Computed values

Formula & Symmetry & Case & Method & Result \\
\hline
MoSe3TaTe & Cm & 2D sheet, 1 monolayer & r2SCAN+rVV10 & cleavage energy 0.34 J/m² \\
LiAgAl2S4 (lithium silver aluminum sulfide) & I-4 & neutral Al vacancy defect (VAl) (site 2 of 2), 32-atom supercell & r2SCAN & mean outward shift of the defect site's first shell of neighbours -0.007 Å; largest shift of a host atom 0.255 Å \\
Ti6In2N (titanium indium nitride) & Fm-3m & (1 1 1) slab, film 14.3 angstroms in thickness & r2SCAN & mean distance to the nearest neighbour 2.276 Å; distance between the film's outermost nuclei 12.70 Å; shortest distance between two atoms 2.044 Å \\
Mg2LaPt2 & P2/m & Sn substituting for Mg, 1 in 12 & r2SCAN+SOC & density of states within about 0.4 eV of the Fermi level 0.508 states/eV per atom \\